Computed values

Calculations on MgCdHgS3 (C2221) with DFT (r2SCAN) yield a bulk modulus of 60 GPa.
Calculations on VFeSc2O6 (R3) with MACE-MPA-0 (machine-learned potential) yield a bulk modulus of 165 GPa.
With DFT (PBEsol), we obtain for PuZn2 (Fd-3m) a bulk modulus of 80 GPa.
With SevenNet-0 (machine-learned potential), we obtain for Y2BiTe (Imma) a bulk modulus of 56 GPa.